compound & symmetry & functional & result \\
\hline
tetragonal AgIn$_{2}$Se$_{4}$ & P$\bar{4}$2m & r²SCAN+rVV10 & field gradient Vzz (Se) 6.27 ×10²¹ V/m²; field gradient's asymmetry (Se) 0.95 \\
cubic ordered In$_{0.75}$Ga$_{0.25}$Sb & P$\bar{4}$3m & r²SCAN+rVV10 & field gradient Vzz (In) 1.98 ×10²¹ V/m²; field gradient's asymmetry (In) 0.00; quadrupole coupling size (In) 36.9 MHz; highest NQR line (In) 6.15 MHz; field gradient Vzz (Ga) 0.00 ×10²¹ V/m²; field gradient Vzz (Sb) 3.70 ×10²¹ V/m² \\
tetragonal CoCuIn$_{2}$Ir$_{2}$Ti$_{2}$ & P$\bar{4}$m2 & r2SCAN & field gradient Vzz (In) -1.38 ×10²¹ V/m²; field gradient's asymmetry (In) 0.80; quadrupole coupling size (In) 25.8 MHz; highest NQR line (In) 4.06 MHz \\
rhombohedral CuMgPdSr & R3m & r2SCAN & field gradient Vzz (Cu) 4.31 ×10²¹ V/m²; field gradient's asymmetry (Cu) 0.00; quadrupole coupling size (Cu) 22.9 MHz; highest NQR line (Cu) 11.5 MHz \\